DFT results

We ran r2SCAN+rVV10 shifted to the HSE06 gap on C14H14CuN4O6 in #2 and found that its direct-transition absorption onset at α = 1 × 10⁴ cm⁻¹ is 3.06 eV, its calculated absorption onset relative to the band gap is 0.42 eV, its direct-transition absorption onset at α = 10 × 10⁴ cm⁻¹ is 3.94 eV, its absorption coefficient at 589 nm from direct transitions is 0.00 per μm and its theoretical maximum power conversion efficiency of a 0.5 μm thick solar cell from direct absorption is 3.0 %.
When C18H26N2O14S2 in P-1 is calculated with r2SCAN+rVV10 shifted to the HSE06 gap, the direct-transition absorption onset at α = 1 × 10⁴ cm⁻¹ is 4.18 eV, the calculated absorption onset relative to the band gap is 0.07 eV, the direct-transition absorption onset at α = 10 × 10⁴ cm⁻¹ is 4.35 eV, the absorption coefficient at 589 nm from direct transitions is 0.00 per μm and the theoretical maximum power conversion efficiency of a 0.5 μm thick solar cell from direct absorption is 0.0 %.
We ran r2SCAN shifted to the HSE06 gap + SOC on RbNaAt2 in #166 and found that its direct-transition absorption onset at α = 1 × 10⁴ cm⁻¹ is 2.78 eV, its calculated absorption onset relative to the band gap is 0.02 eV, its direct-transition absorption onset at α = 10 × 10⁴ cm⁻¹ is 4.10 eV, its absorption coefficient at 589 nm from direct transitions is 0.00 per μm and its theoretical maximum power conversion efficiency of a 0.5 μm thick solar cell from direct absorption is 7.2 %.
We ran r2SCAN shifted to the HSE06 gap + SOC on K3BiSc2Se6 in #12 and found that its direct-transition absorption onset at α = 1 × 10⁴ cm⁻¹ is 2.82 eV, its calculated absorption onset relative to the band gap is 0.09 eV, its direct-transition absorption onset at α = 10 × 10⁴ cm⁻¹ is 2.83 eV, its absorption coefficient at 589 nm from direct transitions is 0.00 per μm and its theoretical maximum power conversion efficiency of a 0.5 μm thick solar cell from direct absorption is 6.5 %.